{"compound": "selenium oxydibromide", "space_group": "P2_1", "method": "r2SCAN+D4", "lattice energy UL [kJ mol⁻¹]": 64.7, "crystal lattice energy with the vdW correction omitted [kJ mol⁻¹]": 37.1}
{"compound": "mercury(I) nitrate", "space_group": "C2/m", "method": "r2SCAN+D4", "lattice energy UL [kJ mol⁻¹]": 181.7}
{"compound": "TaI4Br", "space_group": "I4", "method": "r2SCAN+D4", "lattice energy UL [kJ mol⁻¹]": 72.6, "crystal lattice energy with the vdW correction omitted [kJ mol⁻¹]": 27.1}
{"compound": "CoSnC4O4Cl3", "space_group": "R3", "method": "r2SCAN+rVV10", "lattice energy UL [kJ mol⁻¹]": 96.5}
{"compound": "chloryl fluoride", "space_group": "Cm", "method": "r2SCAN+rVV10", "lattice energy UL [kJ mol⁻¹]": 39.0}
{"compound": "SiAsH5", "space_group": "Cmc2_1", "method": "r2SCAN+D4", "lattice energy UL [kJ mol⁻¹]": 32.8}
{"compound": "arsenic(V) fluoride", "space_group": "P6_3/mmc", "method": "r2SCAN+rVV10", "lattice energy UL [kJ mol⁻¹]": 48.1}
{"compound": "bismuth(III) iodide", "space_group": "Pnma", "method": "r2SCAN+D4", "lattice energy UL [kJ mol⁻¹]": 104.2}
{"compound": "CH4O2Se", "space_group": "P-1", "method": "r2SCAN+D4", "lattice energy UL [kJ mol⁻¹]": 117.0, "crystal lattice energy with the vdW correction omitted [kJ mol⁻¹]": 91.4}
{"compound": "triiodoborane", "space_group": "P6_3/m", "method": "r2SCAN+D4", "lattice energy UL [kJ mol⁻¹]": 56.0}
{"compound": "Au(AsF6)F2", "space_group": "P-1", "method": "r2SCAN+D4", "lattice energy UL [kJ mol⁻¹]": 75.5}
{"compound": "AlN4Cl3", "space_group": "C2/c", "method": "r2SCAN+D4", "lattice energy UL [kJ mol⁻¹]": 49.3}
{"compound": "Pd2GaBr7", "space_group": "P-1", "method": "r2SCAN+rVV10", "lattice energy UL [kJ mol⁻¹]": 233.5}
{"compound": "phosphorus(III) fluoride", "space_group": "Pnma", "method": "r2SCAN+D4", "lattice energy UL [kJ mol⁻¹]": 25.5}
{"compound": "P3O5F3", "space_group": "Cm", "method": "r2SCAN+D4", "lattice energy UL [kJ mol⁻¹]": 85.2, "crystal lattice energy with the vdW correction omitted [kJ mol⁻¹]": 44.6}
{"compound": "CNBr", "space_group": "Pmmn", "method": "r2SCAN+D4", "lattice energy UL [kJ mol⁻¹]": 51.4}
{"compound": "iodine(V) oxide", "space_group": "P-1", "method": "r2SCAN+D4", "lattice energy UL [kJ mol⁻¹]": 249.6}
{"compound": "tetrafluorogermane", "space_group": "I-43m", "method": "rev-vdW-DF2", "lattice energy UL [kJ mol⁻¹]": 33.9}
{"compound": "mercury diiodide", "space_group": "C2/m", "method": "r2SCAN+D4", "lattice energy UL [kJ mol⁻¹]": 76.8}
{"compound": "NiSe2I2Br4", "space_group": "P-1", "method": "r2SCAN+rVV10", "lattice energy UL [kJ mol⁻¹]": 162.7}
{"compound": "AsCl5", "space_group": "Pmmn", "method": "rev-vdW-DF2", "lattice energy UL [kJ mol⁻¹]": 63.6}
{"compound": "Hg3Al2Cl8", "space_group": "P-1", "method": "r2SCAN+D4", "lattice energy UL [kJ mol⁻¹]": 224.6}
{"compound": "arsenous chloride", "space_group": "P2_12_12_1", "method": "r2SCAN+D4", "lattice energy UL [kJ mol⁻¹]": 53.9}
{"compound": "GaGeI3Br2", "space_group": "P-1", "method": "r2SCAN+D4", "lattice energy UL [kJ mol⁻¹]": 203.1}
{"compound": "NH3BH3", "space_group": "Pmn21", "method": "r2SCAN+rVV10", "lattice energy UL [kJ mol⁻¹]": 95.4}
{"compound": "disulphur dinitride", "space_group": "P2_1/c", "method": "r2SCAN+D4", "lattice energy UL [kJ mol⁻¹]": 76.4, "crystal lattice energy with the vdW correction omitted [kJ mol⁻¹]": 46.1}
{"compound": "trifluoroarsine", "space_group": "Pna2_1", "method": "r2SCAN+D4", "lattice energy UL [kJ mol⁻¹]": 57.7}
{"compound": "HgTaBr7", "space_group": "P1", "method": "r2SCAN+D4", "lattice energy UL [kJ mol⁻¹]": 99.4}
{"compound": "H4P2O2", "space_group": "P21", "method": "r2SCAN+D4", "lattice energy UL [kJ mol⁻¹]": 87.7}
{"compound": "PtS2Br6", "space_group": "P-1", "method": "r2SCAN+rVV10", "lattice energy UL [kJ mol⁻¹]": 173.1}
{"compound": "CCl4", "space_group": "I-42m", "method": "PBE+D3", "lattice energy UL [kJ mol⁻¹]": 42.8}
{"compound": "GeSiH6", "space_group": "R3m", "method": "r2SCAN+D4", "lattice energy UL [kJ mol⁻¹]": 34.2}